Si: the Si(001) surface with 2 As, 1 P and 1 H added, structure fc901d | PBEsol | ΔE vs. initial structure -0.57 eV